First-principles data

Calculations on F solute at a Σ27 [1-10](115) symmetric tilt GB in FCC Cu (solute swapped for a Cu atom 0.7 Å from the plane of the boundary, one per 1.00 nm² of boundary area) with DFT (r2SCAN) (remark: this method missed its lab check) yield a segregation energy from a substitutional site in bulk Cu (negative if bound) of -0.37 eV.